Computed values

[hybrid DFT (HSE06)] V4C2PS in P-6m2, B substituting for C, 1 in 8: D(E) averaged from about 0.4 eV below to about 0.4 eV above EF = 0.382 states/eV per atom
[DFT (PBEsol)] manganese zinc carbide Mn₂ZnC in R3̄m, No. 166, N replacing C, 1 out of 7: D(E) averaged from about 0.4 eV below to about 0.4 eV above EF = 0.657 states/eV per atom, spin polarisation near the Fermi level = -0.57 %, largest atomic spin magnetic moment = 1.894 μB